cubic YNbFe₄ (F4̄3m); PET-OMat-S (machine-learned potential); average volume per atom: 14.5 Å3/atom